DFT results

crystal & space group & system & method & ionisation energy [eV] \\
\hline
(102) LiCd2GaS4 surface & I-42m & - & r2SCAN+rVV10 & 6.19 \\
BaGaF5 & P212121 & (001) surface & r2SCAN & 7.89 \\